Calculated properties

acetylacetone (enol) adsorbed on chlorinated monoclinic HfO2(-111), with 2.3 terminal Cl and 6.9 bridging Cl per nm², molecularly adsorbed at 0.76 per nm² by r²SCAN+rVV10 (remark: not checked against measurements) -> adsorbate binding energy Eb (more negative = stronger binding) -0.56 eV
SiMe3Cl adsorbed on α-cristobalite SiO2(101) with 2.4 OSiMe3 and 2.4 OH per nm², molecularly adsorbed at 0.61 per nm² by RPBE-D3//r²SCAN+rVV10 (remark: not checked against measurements; one of several forms of this termination) -> adsorbate binding energy Eb (more negative = stronger binding) -0.41 eV
aniline adsorbed on amorphous Si3N4 with 4.3 NH2 and 4.3 NH per nm², molecularly adsorbed at 0.86 per nm² by RPBE-D3//r²SCAN+rVV10 (remark: not checked against measurements; one small patch, and a learned potential made the glass; the surface is metastable, as it has a lower form) -> adsorbate binding energy Eb (more negative = stronger binding) -0.92 eV
CHF3 on clean anatase TiO2(101), molecularly adsorbed at 0.86 per nm² by RPBE-D3//r²SCAN+rVV10 (remark: not checked against measurements) -> adsorbate binding energy Eb (more negative = stronger binding) -0.31 eV
octafluorocyclobutane adsorbed on TiN(111), with a full layer of O in the places of the next N, and H on one O in three, coverage 1.08 per nm², intact by rev-vdW-DF2 (remark: not checked against measurements; an idealized termination) -> adsorbate binding energy Eb (more negative = stronger binding) -0.36 eV
AsH3 adsorption on Si(100)-2×1 with a single Cl on each atom of every dimer, molecularly adsorbed at 0.85 per nm² by ωB97M-V//r²SCAN+rVV10 (remark: not checked against measurements) -> adsorbate binding energy Eb (more negative = stronger binding) -0.17 eV
AlMeCl2 adsorbed on bare α-Al2O3(0001), molecularly adsorbed at 0.73 per nm² by ωB97M-V//r²SCAN+rVV10 (remark: not checked against measurements; counts from the monomer, though the vapour can be largely dimers) -> adsorbate binding energy Eb (more negative = stronger binding) -4.97 eV
SiH2I2 adsorbed on Ir(111), with a quarter layer of O in fcc hollows (2×2), coverage 0.98 per nm², intact by r²SCAN+rVV10 (remark: not checked against measurements; at best metastable, as a reacted form is lower in r2SCAN+rVV10) -> adsorbate binding energy Eb (more negative = stronger binding) -1.39 eV
W(NtBu)2(NMe2)2 adsorbed on bare Ge(100), with buckled dimers (p(2×2)), molecularly adsorbed at 0.39 per nm² by rev-vdW-DF2//r²SCAN+rVV10 (remark: the same calculation in r2SCAN+rVV10 missed its lab check) -> adsorbate binding energy Eb (more negative = stronger binding) -1.76 eV
adsorption structure of HCl on bare, non-hydroxylated β-Mo2N(001), molecularly adsorbed at 0.69 per nm² by rev-vdW-DF2 (remark: the same calculation in r2SCAN+rVV10 missed its lab check; the surface is metastable, as it has a lower form; at best metastable, as a reacted form is lower in r2SCAN+rVV10) -> adsorbate binding energy Eb (more negative = stronger binding) -0.41 eV
AlMeCl2 adsorbed on bare Ru(0001), molecularly adsorbed at 0.99 per nm² by r²SCAN+rVV10 (remark: this method missed its lab check; counts from the monomer, though the vapour can be largely dimers; at best metastable, as a reacted form is lower in r2SCAN+rVV10) -> adsorbate binding energy Eb (more negative = stronger binding) -2.56 eV